{"compound": "C54 TiGe2", "space_group": "Fddd", "system": "with a the shortest axis and c the longest", "method": "TASK", "remark": "not checked against measurements", "product ρλ of resistivity and mean free path (constant mean free path, along a) [×10⁻¹⁶ Ω m²]": 12.8, "product ρλ of resistivity and mean free path (constant mean free path, along b) [×10⁻¹⁶ Ω m²]": 15.1, "product ρλ of resistivity and mean free path (constant mean free path, along c) [×10⁻¹⁶ Ω m²]": 15.4, "product ρλ of resistivity and mean free path (constant mean free path, averaged over directions) [×10⁻¹⁶ Ω m²]": 14.3}
{"compound": "Au", "space_group": "Fm-3m", "method": "hybrid DFT (HSE06)", "remark": "not checked against measurements", "product ρλ of resistivity and mean free path (constant mean free path) [×10⁻¹⁶ Ω m²]": 8.57}
{"compound": "hexagonal CuS", "system": "r2SCAN structure", "method": "DFT (PBEsol)", "product ρλ of resistivity and mean free path (constant mean free path, along a) [×10⁻¹⁶ Ω m²]": 15.6, "product ρλ of resistivity and mean free path (constant mean free path, along c) [×10⁻¹⁶ Ω m²]": 119, "product ρλ of resistivity and mean free path (constant mean free path, from the conductivity's mean over directions) [×10⁻¹⁶ Ω m²]": 22.0}
{"compound": "cubic LuAu2In intermetallic", "space_group": "Fm-3m", "system": "r2SCAN structure", "method": "LAK", "product ρλ of resistivity and mean free path (constant mean free path) [×10⁻¹⁶ Ω m²]": 11.0}
{"compound": "AuCu I", "system": "r2SCAN structure", "method": "hybrid DFT (HSE06)", "remark": "the lattice has imaginary phonons at 295 K in one or more functionals", "product ρλ of resistivity and mean free path (constant mean free path, along a) [×10⁻¹⁶ Ω m²]": 7.78, "product ρλ of resistivity and mean free path (constant mean free path, along c) [×10⁻¹⁶ Ω m²]": 9.01, "product ρλ of resistivity and mean free path (constant mean free path, from the conductivity's mean over directions) [×10⁻¹⁶ Ω m²]": 8.15}
{"compound": "monoclinic hafnium cobalt phosphide Hf2CoP", "space_group": "P21/m", "system": "r2SCAN structure, axes b < a < c", "method": "r2SCAN+SOC", "product ρλ of resistivity and mean free path (constant mean free path, from the conductivity's mean over directions) [×10⁻¹⁶ Ω m²]": 15.4}
{"compound": "6R-CaSi2", "system": "r2SCAN structure", "method": "DFT (PBEsol)", "product ρλ of resistivity and mean free path (constant mean free path, along a) [×10⁻¹⁶ Ω m²]": 32.9, "product ρλ of resistivity and mean free path (constant mean free path, along c) [×10⁻¹⁶ Ω m²]": 64.9, "product ρλ of resistivity and mean free path (constant mean free path, from the conductivity's mean over directions) [×10⁻¹⁶ Ω m²]": 39.4}
{"compound": "Ba5Ga5Pb", "space_group": "P-6m2", "system": "r2SCAN structure", "method": "DFT (r2SCAN)", "product ρλ of resistivity and mean free path (constant mean free path, along a) [×10⁻¹⁶ Ω m²]": 34.9, "product ρλ of resistivity and mean free path (constant mean free path, along c) [×10⁻¹⁶ Ω m²]": 43.6, "product ρλ of resistivity and mean free path (constant mean free path, from the conductivity's mean over directions) [×10⁻¹⁶ Ω m²]": 37.4}
{"compound": "orthorhombic SrZn5 intermetallic", "space_group": "Pnma", "system": "r2SCAN structure, axes b < c < a", "method": "DFT (PBEsol)", "product ρλ of resistivity and mean free path (constant mean free path, along a) [×10⁻¹⁶ Ω m²]": 18.6, "product ρλ of resistivity and mean free path (constant mean free path, along b) [×10⁻¹⁶ Ω m²]": 18.9, "product ρλ of resistivity and mean free path (constant mean free path, along c) [×10⁻¹⁶ Ω m²]": 19.1, "product ρλ of resistivity and mean free path (constant mean free path, from the conductivity's mean over directions) [×10⁻¹⁶ Ω m²]": 18.8}
{"compound": "B2 AlSc", "system": "r2SCAN structure", "method": "DFT (r2SCAN)", "product ρλ of resistivity and mean free path (constant mean free path) [×10⁻¹⁶ Ω m²]": 19.7}
{"compound": "trigonal Ni2In3 intermetallic", "space_group": "P-3m1", "system": "r2SCAN structure", "method": "r2SCAN+SOC", "product ρλ of resistivity and mean free path (constant mean free path, along a) [×10⁻¹⁶ Ω m²]": 12.9, "product ρλ of resistivity and mean free path (constant mean free path, along c) [×10⁻¹⁶ Ω m²]": 20.1, "product ρλ of resistivity and mean free path (constant mean free path, from the conductivity's mean over directions) [×10⁻¹⁶ Ω m²]": 14.7}
{"compound": "cubic lithium copper germanide LiCu2Ge", "space_group": "Fm-3m", "method": "LAK", "remark": "not checked against measurements", "product ρλ of resistivity and mean free path (constant mean free path) [×10⁻¹⁶ Ω m²]": 9.41}
{"compound": "CsCl-type CuY", "system": "r2SCAN structure", "method": "DFT (PBEsol)", "product ρλ of resistivity and mean free path (constant mean free path) [×10⁻¹⁶ Ω m²]": 11.5}
{"compound": "orthorhombic Lu6Ni2Sn intermetallic", "space_group": "Immm", "system": "r2SCAN structure, axes a < b < c", "method": "hybrid DFT (HSE06)", "product ρλ of resistivity and mean free path (constant mean free path, along a) [×10⁻¹⁶ Ω m²]": 47.6, "product ρλ of resistivity and mean free path (constant mean free path, along b) [×10⁻¹⁶ Ω m²]": 72.8, "product ρλ of resistivity and mean free path (constant mean free path, along c) [×10⁻¹⁶ Ω m²]": 74.4, "product ρλ of resistivity and mean free path (constant mean free path, from the conductivity's mean over directions) [×10⁻¹⁶ Ω m²]": 62.3}
{"compound": "tetragonal tantalum silicide Ta2Si", "space_group": "I4/mcm", "system": "r2SCAN structure", "method": "DFT (r2SCAN)", "product ρλ of resistivity and mean free path (constant mean free path, along a) [×10⁻¹⁶ Ω m²]": 18.1, "product ρλ of resistivity and mean free path (constant mean free path, along c) [×10⁻¹⁶ Ω m²]": 14.3, "product ρλ of resistivity and mean free path (constant mean free path, from the conductivity's mean over directions) [×10⁻¹⁶ Ω m²]": 16.6}
{"compound": "hexagonal LaPd2In intermetallic", "space_group": "P63/mmc", "system": "r2SCAN structure", "method": "DFT (PBEsol)", "product ρλ of resistivity and mean free path (constant mean free path, along a) [×10⁻¹⁶ Ω m²]": 12.0, "product ρλ of resistivity and mean free path (constant mean free path, along c) [×10⁻¹⁶ Ω m²]": 23.4, "product ρλ of resistivity and mean free path (constant mean free path, from the conductivity's mean over directions) [×10⁻¹⁶ Ω m²]": 14.3}
{"compound": "Sc2RuIn", "space_group": "P4/mmm", "method": "r2SCAN+SOC", "remark": "not checked against measurements", "product ρλ of resistivity and mean free path (constant mean free path, along a) [×10⁻¹⁶ Ω m²]": 23.9, "product ρλ of resistivity and mean free path (constant mean free path, along c) [×10⁻¹⁶ Ω m²]": 12.4, "product ρλ of resistivity and mean free path (constant mean free path, averaged over directions) [×10⁻¹⁶ Ω m²]": 18.3}
{"compound": "monoclinic zirconium phosphide Zr7P4", "space_group": "C2/m", "system": "r2SCAN structure, axes b < c < a", "method": "DFT (r2SCAN)", "product ρλ of resistivity and mean free path (constant mean free path, from the conductivity's mean over directions) [×10⁻¹⁶ Ω m²]": 29.8}
{"compound": "alpha-Bi2Pd", "space_group": "C2/m", "system": "r2SCAN structure, axes b < c < a", "method": "DFT (PBEsol)", "product ρλ of resistivity and mean free path (constant mean free path, from the conductivity's mean over directions) [×10⁻¹⁶ Ω m²]": 17.5}
{"compound": "LaRu2Ge2", "space_group": "I4/mmm", "system": "r2SCAN structure", "method": "DFT (r2SCAN)", "product ρλ of resistivity and mean free path (constant mean free path, along a) [×10⁻¹⁶ Ω m²]": 26.7, "product ρλ of resistivity and mean free path (constant mean free path, along c) [×10⁻¹⁶ Ω m²]": 10.6, "product ρλ of resistivity and mean free path (constant mean free path, from the conductivity's mean over directions) [×10⁻¹⁶ Ω m²]": 17.7}
{"compound": "Zr3Ga5", "space_group": "Cmcm", "system": "r2SCAN structure, axes b < a < c", "method": "hybrid DFT (HSE06)", "product ρλ of resistivity and mean free path (constant mean free path, along a) [×10⁻¹⁶ Ω m²]": 25.5, "product ρλ of resistivity and mean free path (constant mean free path, along b) [×10⁻¹⁶ Ω m²]": 25.3, "product ρλ of resistivity and mean free path (constant mean free path, along c) [×10⁻¹⁶ Ω m²]": 20.5, "product ρλ of resistivity and mean free path (constant mean free path, from the conductivity's mean over directions) [×10⁻¹⁶ Ω m²]": 23.5}
{"compound": "orthorhombic calcium indium nitride Ca2InN", "space_group": "Cmcm", "system": "r2SCAN structure, axes a < c < b", "method": "DFT (PBEsol)", "product ρλ of resistivity and mean free path (constant mean free path, along a) [×10⁻¹⁶ Ω m²]": 16.4, "product ρλ of resistivity and mean free path (constant mean free path, along b) [×10⁻¹⁶ Ω m²]": 437, "product ρλ of resistivity and mean free path (constant mean free path, along c) [×10⁻¹⁶ Ω m²]": 30.9, "product ρλ of resistivity and mean free path (constant mean free path, from the conductivity's mean over directions) [×10⁻¹⁶ Ω m²]": 31.3}
{"compound": "tetragonal RhHg2 intermetallic", "space_group": "P4/mmm", "system": "r2SCAN structure", "method": "DFT (PBEsol)", "product ρλ of resistivity and mean free path (constant mean free path, along a) [×10⁻¹⁶ Ω m²]": 14.1, "product ρλ of resistivity and mean free path (constant mean free path, along c) [×10⁻¹⁶ Ω m²]": 18.5, "product ρλ of resistivity and mean free path (constant mean free path, from the conductivity's mean over directions) [×10⁻¹⁶ Ω m²]": 15.3}
{"compound": "hexagonal cesium oxide Cs7O", "space_group": "P-6m2", "system": "r2SCAN structure", "method": "r2SCAN+SOC", "product ρλ of resistivity and mean free path (constant mean free path, along a) [×10⁻¹⁶ Ω m²]": 68.5, "product ρλ of resistivity and mean free path (constant mean free path, along c) [×10⁻¹⁶ Ω m²]": 68.6, "product ρλ of resistivity and mean free path (constant mean free path, from the conductivity's mean over directions) [×10⁻¹⁶ Ω m²]": 68.5}
{"compound": "orthorhombic Y3Cu4Sn4 intermetallic", "space_group": "Immm", "system": "r2SCAN structure, axes a < b < c", "method": "DFT (r2SCAN)", "product ρλ of resistivity and mean free path (constant mean free path, along a) [×10⁻¹⁶ Ω m²]": 24.2, "product ρλ of resistivity and mean free path (constant mean free path, along b) [×10⁻¹⁶ Ω m²]": 35.7, "product ρλ of resistivity and mean free path (constant mean free path, along c) [×10⁻¹⁶ Ω m²]": 50.2, "product ρλ of resistivity and mean free path (constant mean free path, from the conductivity's mean over directions) [×10⁻¹⁶ Ω m²]": 33.6}
{"compound": "orthorhombic Pt2Ga intermetallic", "space_group": "Pmma", "system": "r2SCAN structure, axes b < c < a", "method": "LAK", "product ρλ of resistivity and mean free path (constant mean free path, along a) [×10⁻¹⁶ Ω m²]": 58.0, "product ρλ of resistivity and mean free path (constant mean free path, along b) [×10⁻¹⁶ Ω m²]": 40.0, "product ρλ of resistivity and mean free path (constant mean free path, along c) [×10⁻¹⁶ Ω m²]": 78.0, "product ρλ of resistivity and mean free path (constant mean free path, from the conductivity's mean over directions) [×10⁻¹⁶ Ω m²]": 54.5}
{"compound": "NbS", "space_group": "P-6m2", "system": "r2SCAN structure", "method": "LAK", "product ρλ of resistivity and mean free path (constant mean free path, along a) [×10⁻¹⁶ Ω m²]": 9.59, "product ρλ of resistivity and mean free path (constant mean free path, along c) [×10⁻¹⁶ Ω m²]": 6.33, "product ρλ of resistivity and mean free path (constant mean free path, from the conductivity's mean over directions) [×10⁻¹⁶ Ω m²]": 8.19}
{"compound": "rhombohedral lithium barium magnesium germanide Li2BaMg2Ge2", "space_group": "R-3m", "system": "r2SCAN structure", "method": "DFT (r2SCAN)", "remark": "its Fermi surface is small, so slight doping could change this greatly", "product ρλ of resistivity and mean free path (constant mean free path, along a) [×10⁻¹⁶ Ω m²]": 296, "product ρλ of resistivity and mean free path (constant mean free path, along c) [×10⁻¹⁶ Ω m²]": 326, "product ρλ of resistivity and mean free path (constant mean free path, from the conductivity's mean over directions) [×10⁻¹⁶ Ω m²]": 306}
{"compound": "PtIn", "space_group": "C2/m", "system": "r2SCAN structure, axes b < c < a", "method": "r2SCAN+SOC", "product ρλ of resistivity and mean free path (constant mean free path, from the conductivity's mean over directions) [×10⁻¹⁶ Ω m²]": 16.7}
{"compound": "La3InC", "space_group": "Pm-3m", "system": "r2SCAN structure", "method": "LAK", "product ρλ of resistivity and mean free path (constant mean free path) [×10⁻¹⁶ Ω m²]": 45.9}
{"compound": "La10Si8O3", "space_group": "P6/mmm", "system": "r2SCAN structure", "method": "DFT (PBEsol)", "product ρλ of resistivity and mean free path (constant mean free path, along a) [×10⁻¹⁶ Ω m²]": 35.6, "product ρλ of resistivity and mean free path (constant mean free path, along c) [×10⁻¹⁶ Ω m²]": 28.3, "product ρλ of resistivity and mean free path (constant mean free path, from the conductivity's mean over directions) [×10⁻¹⁶ Ω m²]": 32.8}
{"compound": "orthorhombic tantalum osmium telluride TaOsTe4", "space_group": "Pmn21", "system": "r2SCAN structure, axes a < b < c", "method": "hybrid DFT (HSE06)", "remark": "without dispersion, so weakly bound layers or chains may lie too far apart", "product ρλ of resistivity and mean free path (constant mean free path, along a) [×10⁻¹⁶ Ω m²]": 26.7, "product ρλ of resistivity and mean free path (constant mean free path, along b) [×10⁻¹⁶ Ω m²]": 161, "product ρλ of resistivity and mean free path (constant mean free path, along c) [×10⁻¹⁶ Ω m²]": 367, "product ρλ of resistivity and mean free path (constant mean free path, from the conductivity's mean over directions) [×10⁻¹⁶ Ω m²]": 64.6}